Computed values

formula & case & method & remark & result \\
\hline
OH-terminated monoclinic HfO2(-111) (2.3 terminal and 2.3 bridging OH nm⁻²) & reaction O-H* + RuCp2 → O-Ru(C5H5)* + CpH (RuCp2 = bis(cyclopentadienyl)ruthenium), in-plane cell area 1.31 nm² & HSE06-D3(BJ)//r²SCAN+rVV10 & r2SCAN+rVV10 missed its lab check on barriers; the reference surface relaxed to a lower form & activation barrier (from the adsorbed state) 2.11 eV; transition-state energy (relative to the separated reactants) 1.15 eV \\
amorphous SiO2 with 4.1 OH/nm² & reaction C6H15Si* + H2O → C6H16OSi + H* at a full inhibitor layer of butyl(dimethylamino)dimethylsilane (bound by SiMe2(nBu)(NMe2) + H* → SiC6H15* + C2H7N; 2.1 per nm²), in-plane cell area 1.45 nm² & ωB97M-V//r²SCAN+rVV10 & r2SCAN+rVV10 missed its lab check on layers' densities and losses; a higher saddle may lie on the way; one patch of a glass that a learned potential made; the slab has a lower form & activation barrier (from the adsorbed state) 1.43 eV; transition-state energy (relative to the separated reactants) 0.95 eV \\
clean TiN (100) facet & reaction MoCl5 → MoCl4* + Cl* at a full inhibitor layer of methanesulfonic acid (bound by MeSO3H → CH3SO3* + ½ H2; 5.6 per nm²), less one molecule per cell,, in-plane cell area 1.78 nm² & r²SCAN+rVV10 & not checked against measurements; from a constrained structure, not a true saddle; the adsorbed precursor is ionized, so this holds only at about one per cell & activation barrier (from the adsorbed state) 0.41 eV \\
β-Si3N4(0001) with 6.0 OH and 6.0 NH per nm², carrying the product of Mo(cht)(CO)3 → Mo(cht)(CO)2* + CO & reaction Mo(cht)(CO)2* + H2 → Mo(cht)(CO)2(H2) (which leaves the surface), in-plane cell area 1.50 nm² & HSE06-D3(BJ)//r²SCAN+rVV10 & not checked against measurements; the precursor's own reaction is doubtful; the slab has a lower form & activation barrier (from the adsorbed state) 0.65 eV; transition-state energy (relative to the separated reactants) 0.56 eV; reaction energy (from the separated reactants to the adsorbed products) 0.04 eV; reaction energy (from the separated reactants to the separated products) 0.74 eV; desorption energy of the gaseous product 0.70 eV \\